MgO (magnesium oxide), Sc_Mg–B_Mg pair, charge -1, spin 1/2, about Cs symmetry, nucleus: Mg with 6 O at 2.05 to 2.12 Å, 3.31 Å from the atom with the most spin; r²SCAN on HSE06 geometries (remark: the isotropic part lacks core polarization); isotropic ²⁵Mg hyperfine coupling a -3.95 MHz; axial ²⁵Mg hyperfine coupling b (A∥ = a + 2b) -0.31 MHz
α-alumina, Y_Al–Mg_Al pair, charge 0, spin 1/2, about C1 symmetry, nucleus: Mg with 6 O at 1.90 to 2.30 Å, part of the defect, 2.3 Å from the atom with the most spin; r²SCAN on HSE06 geometries (remark: the isotropic part lacks core polarization); isotropic ²⁵Mg hyperfine coupling a 2.20 MHz; axial ²⁵Mg hyperfine coupling b (A∥ = a + 2b) -0.15 MHz